First-principles data

Br1 O1 Sc1 (P4/nmm, tetragonal)
functional: evGW0@PBEsol
calculated E<sub>g</sub>: 6.53 eV

Br5 Cs3 Rb1 Tl1 (P1, triclinic)
functional: r2SCAN
remark: doubtful
conduction-band effective mass: 0.75 m_e

Cd2 Hg2 Se1 Te3 (Fmm2, orthorhombic)
functional: HISS
calculated minimum direct energy gap: 0.908 eV

Ga6AlP3As4 (R3m)
functional: PBEsol
volume per atom: 21.6 Å3/atom